Computed values

DFT-LDA predicts that Laves phase CsBi2 in Fd-3m (using the RbBi2 cell parameters) (remark: doubtful: the k-mesh, or the interpolation on it, may be too coarse) has a mean density of states in a window of roughly ±0.2 eV centred on E_F of 0.716 states/eV per atom. revPBE predicts that NiPd in Pm-3m has a mean density of states in a window of roughly ±0.2 eV centred on E_F of 1.460 states/eV per atom, an average v_F of 2.816 10⁵ m/s, a spin polarization ratio near the Fermi energy of -76.67 % and a largest local magnetic moment (spin contribution) of 0.856 Bohr magnetons. RPBE predicts that SrZrFe4 in F-43m (FM) has a mean density of states in a window of roughly ±0.2 eV centred on E_F of 1.049 states/eV per atom, a spin polarization ratio near the Fermi energy of -52.74 % and a largest local magnetic moment (spin contribution) of 2.161 Bohr magnetons. DFT-LDA gives CsGaO2 in P4/mmm (on the lattice of TlGaO2) a mean density of states in a window of roughly ±0.2 eV centred on E_F of 0.231 states/eV per atom and an average v_F of 3.081 10⁵ m/s. DFT (PBEsol) gives Fe3Co2Pt in P-3m1 (using the Fe3Co2Ni cell parameters) a mean density of states in a window of roughly ±0.2 eV centred on E_F of 1.056 states/eV per atom, a spin polarization ratio near the Fermi energy of -72.87 % and a largest local magnetic moment (spin contribution) of 2.715 Bohr magnetons. DFT (PBEsol) predicts that Ni3Au3Sn2 in Amm2 has a mean density of states in a window of roughly ±0.2 eV centred on E_F of 0.602 states/eV per atom. DFT-LDA gives B2 NiAl a mean density of states in a window of roughly ±0.2 eV centred on E_F of 0.394 states/eV per atom and an average v_F of 7.630 10⁵ m/s. WC predicts that CoRuAl2 in P4/mmm (-3% [001] uniaxial strain) has a mean density of states in a window of roughly ±0.2 eV centred on E_F of 0.609 states/eV per atom and an average v_F of 3.606 10⁵ m/s. r2SCAN meta-GGA gives SnTe in R-3m (using the GeTe cell parameters) (remark: doubtful) a mean density of states in a window of roughly ±0.2 eV centred on E_F of 0.127 states/eV per atom. DFT (PBEsol) predicts that a 2D sheet of TaWTe4 has a mean density of states in a window of roughly ±0.2 eV centred on E_F of 0.672 states/eV per atom. GFN1-xTB (tight binding) gives Si3CGe2 in Imm2 (+2% uniaxial strain along [010], other dimensions held) a mean density of states in a window of roughly ±0.2 eV centred on E_F of 0.053 states/eV per atom, an E_strain of 4.319 meV atom⁻¹ and an applied uniaxial stress (σ > 0 for tension) of 3.726 GPa. rSCAN gives NiAgPt2 in P4/mmm a mean density of states in a window of roughly ±0.2 eV centred on E_F of 0.750 states/eV per atom, an average v_F of 4.323 10⁵ m/s, a spin polarization ratio near the Fermi energy of -42.38 % and a largest local magnetic moment (spin contribution) of 0.903 Bohr magnetons. WC predicts that Hf2ZrTiSi4 in Pm ((010) biaxial strain, ε = +1.6%) has a mean density of states in a window of roughly ±0.2 eV centred on E_F of 0.291 states/eV per atom. DFT (PBE) predicts that LaIn3 in Pm-3m (using the LuIn3 cell parameters) (remark: doubtful) has a mean density of states in a window of roughly ±0.2 eV centred on E_F of 0.501 states/eV per atom and an average v_F of 5.784 10⁵ m/s. DFT (PBEsol) predicts that Ti2WCu3 in P3m1 (at 15 GPa) has a mean density of states in a window of roughly ±0.2 eV centred on E_F of 0.929 states/eV per atom. r2SCAN meta-GGA predicts that Fe2Pd3 in I4/mmm has a mean density of states in a window of roughly ±0.2 eV centred on E_F of 0.791 states/eV per atom, a spin polarization ratio near the Fermi energy of -68.58 % and a largest local magnetic moment (spin contribution) of 3.396 Bohr magnetons.